Simulation summary

TiN(111) with θ(O) = 1 at the next N sites and θ(H) = 1/3 on top of the O, MoF6 adsorbed, 0.93 nm² cell by r2SCAN+rVV10 (remark: includes a rearrangement of the surface) -> shortest F–Ti distance between the molecule and the surface (F in the molecule, Ti in the surface) 2.01 Å, shortest F–H distance between the molecule and the surface (F in the molecule, H in the surface) 1.77 Å, Δd_max(Mo–F)/d0 upon adsorption 16 %, net Bader charge of the adsorbed molecule -1.41 e